{"compound": "Eu₃Gd(PO₄)₄", "space_group": "No. 8", "method": "r2SCAN", "heat of formation [eV/atom]": -3.04}